compound & case & theory & remark & result \\
\hline
amorphous mixed oxide of indium, gallium and zinc in the atomic proportions 3:2:1 & In atom (bonded to 5 O; to 6 O without the defect; 2.10 Å from the defect) at an O vacancy (charge 0; the missing O was bonded to 3 In and 1 Zn; nearest metals In at 1.9 Å, Zn at 1.9 Å, In at 2.1 Å, In at 3.2 Å and Zn at 3.5 Å) & LAK on r2SCAN geometries & such values missed their lab check, which had only other elements; a learned potential made the glass; it may ionize in a larger cell & ¹¹⁵In quadrupolar coupling constant C_Q 146 MHz \\
non-crystalline InGaZnO₄ & In atom (with a share of the trapped electrons; neighbours O at 2.13, 2.26, 2.32, 2.33 and 2.60 Å; nearest metal In at 2.93 Å; 2.01 Å from the defect) at an O vacancy with one H 4.2 Å away (charge -1; as H on metal; the missing O was bonded to 2 In, 1 Ga and 1 Zn; the metals nearest to the vacant site are In at 1.6 Å, In at 2.0 Å, Zn at 2.2 Å, Ga at 3.3 Å and Ga at 3.4 Å) & LAK on r2SCAN geometries & such values missed their lab check, which had only other elements; a learned potential made the glass; metals trap two of the electrons, and in HSE06 such forms are almost never as stable as charge +1 & ¹¹⁵In quadrupolar coupling constant C_Q -286 MHz; quadrupolar asymmetry parameter η_Q 0.78 \\